Task: estimate the DFT (r2SCAN) result for trigonal Fe₃LaSr₂O₉ (P3̄m1) ((0001) in-plane biaxial strain of -1%).
Answer: computed band gap 0.0 eV

Q: What does EAM (force field) give for Co2Ni (P-3m1) (remark: without LO-TO splitting)?
A: The highest phonon wavenumber at q = 0 (without LO–TO splitting) is 275 cm⁻¹.

Task: estimate the DFT-PBEsol result for LiMnBi (P4/nmm) (on the lattice of LiMnSb).
Answer: density of states N(E) averaged over approximately EF ± 0.2 eV 0.709 states/eV per atom, spin polarisation in the vicinity of the Fermi level -33.80 %, maximum atom-resolved spin moment 3.641 Bohr magnetons and atomic orbital magnetic moment (most magnetic element) 0.096 Bohr magnetons

Q: What does hybrid DFT (HSE06) give for tetragonal CdB₂O₄ (I4/m) ([001] axis strained by -3.6%, remaining dimensions unchanged)?
A: The computed band gap is 4.2 eV.

Q: What does vdW-DF2 give for body-centered cubic Zr?
A: The density of states N(E) averaged over approximately EF ± 0.2 eV is 2.013 states/eV per atom and the average vF is 3.801 10⁵ m/s.

Q: What does TASK give for cubic AlPtMnTi (F4̄3m)?
A: The average electron effective mass is 0.89 mₑ.

Q: What does rigid-ion Morse (force field) give for trigonal Cr₄SrBaO₈ (P3̄1m) (remark: doubtful: it relaxed to a cell whose proportions differ from the given one's by over 8%)?
A: The K0 is 90 GPa.

Q: What does GLLB-SC give for triclinic C₁₀H₄N₂S₂ (P1̄) (pressure: 4 GPa)?
A: The average electron effective mass is 1.91 mₑ.

Task: estimate the DFT-PBEsol result for rhombohedral MgSiCl₆ (R3̄).
Answer: atomic volume 21 Å³/atom

Task: estimate the evGW@r2SCAN result for Au2AlGaSe4 (I222) (on the lattice of Au2AlGaS4).
Answer: computed Eg^dir 1.017 eV

Task: estimate the hybrid DFT (HSE06) result for In8P3Sb5 (Cm) (Cm order with 42% unlike pairs).
Answer: computed Eg^dir 0.339 eV

Q: What does hybrid DFT (HSE06) give for tetragonal Mn₅Sr₅O₁₃ (P4/m) (remark: not the ground state; doubtful)?
A: The computed band gap is 0.5 eV.

Task: estimate the r2SCAN50 result for monoclinic Bi₃SbSe₂Te₄ (Pm) ((010) in-plane biaxial strain of +2%).
Answer: computed Eg^dir 2.367 eV

Task: estimate the PET-OMat-S (machine-learned potential) result for tetragonal Pd₆MnMg (I4mm).
Answer: C44 72.88 GPa, Poisson's ratio (Voigt–Reuss–Hill average) 0.350, longitudinal acoustic velocity (polycrystalline average) 4.410 km/s, transverse wave speed cT in a polycrystalline solid 2.119 km/s and Debye temperature from elastic wave velocities 285.2 K

Q: What does DFT (r2SCAN) give for cubic Hg₃Sc₂Sb₄ (P4̄3m) ([110] axis strained by +3.6%, remaining dimensions unchanged)?
A: The mean nearest-neighbour distance is 2.882 Å, the shortest center-to-vertex distance in the Sc coordination polyhedron is 2.884 Å and the longest Sc–neighbour distance in the first coordination sphere is 2.904 Å.

Task: estimate the DFT-PBEsol result for monoclinic Y₃Te₂Se₂ (C2/m).
Answer: formation energy -1.7 eV/atom